Simulation summary

r2SCAN ΔSCF on r2SCAN+rVV10 geometries predicts that a surface O atom (bonded to 2 Hf, and to Hf of the adsorbate; level with the adsorbate-free surface's top heavy atom) beside reacted HfCp(NMe2)3 (turned into C11H24HfN3 (with H from the slab, on Hf and O)) on surface-hydroxylated m-HfO2(001) (7.6 OH_br/nm²) (surface concentration Γ = 0.95 nm⁻²) (remark: its lab check passed, but had no case like this; other products may be lower) has a binding energy Eb of the oxygen 1s level with respect to the vacuum level of the surface without adsorbates (calibrated to one measured line) of 535.21 eV, a ΔBE(O 1s) vs. the substrate peak of -0.09 eV, an initial-state component of the O 1s binding energy shift with respect to the substrate line of -0.02 eV and a final-state (screening) contribution to the O 1s binding energy shift from the substrate line of -0.07 eV.